DFT results

At the MACE-MPA-0 (machine-learned potential) level, tetragonal ordered Cd0.5Zn0.5Se (space group No. 115) shows an elastic stiffness c44 of 25.60 GPa, a Poisson's ratio (Voigt–Reuss–Hill average) of 0.332, a polycrystalline P-wave velocity of 3.694 km s⁻¹, an aggregate shear-wave velocity VS of 1.851 km s⁻¹ and a Debye temperature derived from elastic moduli of 206.6 K.